Calculated properties

With r2SCAN meta-GGA, we obtain for orthorhombic TaCs3O2S2 (space group Imm2) (at 1.5 GPa) a distance from O to its farthest first-shell neighbor of 1.804 angstrom and a volume strain εV of -11.68 %. Calculations on triclinic Ag4S3O3 (space group P1) with r2SCAN meta-GGA yield a distance from O to its farthest first-shell neighbor of 2.101 angstrom. Calculations on triclinic Pb5Sn3O12 (space group P1) (-0.5% biaxial strain in the (001) plane) with r2SCAN meta-GGA yield a distance from O to its farthest first-shell neighbor of 2.365 angstrom and a lattice strain Δd/d0 of the (001) planes of 0.422 %. Calculations on monoclinic CrCoCu2O4 (space group C2/m) (-1.2% biaxial strain in the (001) plane) with DFT (PBEsol) yield a distance from O to its farthest first-shell neighbor of 1.960 angstrom and a lattice strain Δd/d0 of the (001) planes of 0.713 %.